First-principles data

- tetragonal NbTaHfN3 in I4mm: SevenNet-l3i5 (machine-learned potential) (remark: doubtful: it relaxed to a cell whose proportions differ from the given one's by over 8%) volume per atom 11.6 Å³ per atom